DFT results

At the GGA-PBEsol level, the [01-1] step (for a miscut toward (111)) on the (211) surface of W (#229) (1 ML high, unreconstructed) (remark: the same calculation in r2SCAN+rVV10 missed its lab check; not converged with the slab's thickness or the k-mesh; depends on the convention for the terraces' area, here their perpendicular projection) shows a ratio of step energies (this one's per length to that of the step along [-111]) of 1.33 and a step formation energy per length (extrapolated to an isolated step from terraces 6.4 to 14.6 Å wide) of 99.0 meV/Å.